Calculated properties

H-covered Si(110), loss peak (mostly the Si-H stretch of SiH bonded to three Si) in the infrared difference spectrum (after less before, reacting groups only, field normal to the surface, 20 cm-1 line width) of the step H* + H* → H2(g) (at two bonded surface atoms (Si-H and Si-H)), 1.3 nm² cell
functional: r2SCAN+rVV10
remark: the product may have lower forms
harm. freq.: 2147 cm^-1

amorphous SiO2 with 4.1 OH per nm², band of the O-H stretch of OH bonded to Si (2 modes per cell) at the reacting site before the step O-H* + Si(nPr)(OMe)3 → O-Si(nPr)(OMe)2* + MeOH, 1.5 nm² cell
functional: GGA-PBEsol
remark: such values missed their lab check in r2SCAN+rVV10; one small patch, and a learned potential made the glass
intensity-weighted ⟨ν̃_harm⟩: 3743 cm^-1